Within LDA, perovskite (SrHfO3)_8 containing 6 substitutional Ba at Sr positions (one quasi-random cell, stress-free, space group Pmma) (remark: not checked against measurements; its symmetry isn't settled) is found to have a theoretical Eg of 3.72 eV.

Within harmonic transition-state theory on r²SCAN+rVV10//rev-vdW-DF2, the elementary step CNH2* → CNH* + H* at the Si/Ti-terminated (0001) surface of Ti5Si3 (remark: the same calculation in rev-vdW-DF2 missed its lab check on barriers; run without spin, with rev-vdW-DF2's change with spin added; the program warned about an electronic state; the barrier may be too low, as DFT didn't follow the whole path) is found to have a log10(k1/s⁻¹), forward step, T = 200 °C of 6.1, a log10(k1/s⁻¹), forward step, T = 300 °C of 7.4, a log10(k1/s⁻¹), forward step, T = 400 °C of 8.3 and a base-10 logarithm of the per-site reverse rate constant in s⁻¹ at 300 °C and unit coverages of -6.5.

the reaction Al(CH3)(Cp)* → Al(CH3)* + (Cp)* on Al/Rh-terminated RhAl(110) was studied in RPBE//rev-vdW-DF2 (remark: this method puts whole depositions too far uphill), where its reaction energy E_rxn, non-interacting separate adsorbates equals -0.17 eV.

Within r²SCAN on HSE06 geometries, C on N's site next to Ge on Si's site in beta-Si3N4 [P63/m] (charge 0, spin 1/2, on the N site with 3 Si at a mean 1.73 Å, about Cs symmetry, nucleus: N with 2 Si at 1.72 Å and 1 Ge at 1.82 Å, 3.02 Å from the atom with the most spin, mean of 2 alike) is found to have a ¹⁴N NQCC of -2.67 MHz and a spin density integrated over the atom's Voronoi cell of 0.010 electrons.

Within RPBE//rev-vdW-DF2, *CHCCCH → *CHCCC + *H over Mo(321) (remark: not checked against measurements) is found to have a reaction energy E_rxn, non-interacting separate adsorbates of -0.17 eV.

Within HSE06 ΔSCF on r²SCAN+rVV10 geometries, a Cl atom (bonded to Ge of the surface; one of 2 alike) of reacted Cl2 (split into 2 × Cl (on Ge)) on Ge(100)-p(2×2) (clean, buckled dimers) (0.78 nm⁻² coverage) (remark: other products may be lower) is found to have a BE(Cl 2p3/2) relative to E_vac of the surface prior to adsorption (single-line experimental calibration) of 203.03 eV.

Within r²SCAN+rVV10, the system of one Ar atom and a single unsupported 1H-MoSe2 sheet without defects is found to have a ZPE correction to the energy of the transition state for passing through, relative to the free gas of 0.053 eV.

Within transition-state theory on HSE06-D3(BJ)//r²SCAN+rVV10, the reaction O-H* + Ru(EtCp)2 → O-Ru(EtCp)* + EtCpH (Ru(EtCp)2 = bis(ethylcyclopentadienyl)ruthenium) at a full inhibitor layer of acetic acid (bound by AcOH + OH* → C2H3O2* + H2O; 6.7 per nm²), less one molecule per cell, on non-crystalline HfO2 with 6.7 surface OH groups per square nanometer (surface cell area 1.19 nm², p = 10 Pa) (remark: not checked against measurements; a surface atom is drawn up, over an unknown barrier; one patch of a glass that a learned potential made; other bonds change too; with estimated vibrations) is found to have an Arrhenius desorption energy E_des of the gaseous product, T = 250 °C of 0.87 eV and a log10 k in s⁻¹ for the product desorption step at 250 °C of 10.3.

Cleavage on the (0001) plane of La2O3 [#164] (A-type structure, cut between atomic planes 1.79 Å apart, with O outermost on both sides) was studied in r²SCAN+rVV10 on r²SCAN geometries (remark: not checked against measurements), where its relaxed cleavage energy (sum over both faces, 1×1 cell) equals 1.958 J m-2, its unrelaxed work of separation (both surfaces combined) equals 1.985 J m-2 and its critical stress σc for rigid cleavage, estimated at the r²SCAN peak-stress opening equals 14.7 GPa.

gaseous BH(OiPr)⁻ (singlet, anion of: hydrido(isopropoxo)boron) was studied in ωB97X-D3(BJ), where its vibrational zero-point energy equals 2.932 eV.

Within transition-state theory on rev-vdW-DF2//r²SCAN+rVV10, the reaction Hf(NMe2)4 → Hf(NMe2)3* + NMe2* (Hf(NMe2)4 = tetrakis(dimethylamido)hafnium) at a full inhibitor layer of 3-hexyne (bound by hexyne → C6H9* + ½ H2; 3.0 per nm²), less one molecule per cell, on clean Pt(111) (surface cell area 1.67 nm², p = 10 Pa) (remark: not checked against measurements; an unconfirmed saddle; the product can fall back, so it assumes a further step that takes 1 s; with estimated vibrations) is found to have a log10 of the net rate per site in s⁻¹ at 150 °C, ignoring competing reactions of -28.4, a log10 of the net rate per site in s⁻¹ at 250 °C, ignoring competing reactions of -26.5 and a log10 of the net rate per site in s⁻¹ at 350 °C, ignoring competing reactions of -25.1.

dissociation of adsorbed CHNH into HCN* and H* on Al-terminated RuAl(100) was studied in r²SCAN+rVV10//rev-vdW-DF2 (remark: not checked against measurements), where its reaction energy E_rxn, non-interacting separate adsorbates equals 0.36 eV.